DFT results

With N12, we obtain for BaBi2In4 [C2/m] a volume per atom of 30 Å³ per atom.